Calculated properties

ordered In0.25Ga0.75P0.75Sb0.25 in P3m1
functional: SOGGA
bulk modulus K: 69 GPa